Calculated properties

With HSE06 ΔSCF on r²SCAN geometries, we obtain for a pair made of a strontium-on-zirconium substitution and an aluminum-on-zirconium substitution (Sr_Zr–Al_Zr) in m-zirconium(IV) oxide (charge -3, atom: Sr with 7 O at 2.30 to 2.57 Å, part of the defect) (remark: such values missed their lab check, which had only other elements) a core-level Sr 3d binding-energy shift (relative to Sr on Zr's site at charge -2) of 0.22 eV.
With ωB97M-V/SMD//B3LYP-D4, we obtain for the second transition state in the aqueous cleavage of the W-O bond of WO2(OH)-OWO2OH (a cluster model of WO3) by H2O2 (keeping its O-O bond) (3 further explicit waters, etchant at 1 mol/L, a path on which the metal first binds the new group; at this point: H transfer) a W-O Wiberg bond order (bond to the leaving group) of 0.62.